DFT results

Σ = 5 (310) boundary in tungsten with two B segregants; PBE; boundary energy -2.03 J/m²; work of separation 6.08 J/m²; boundary expansion 0.469 Å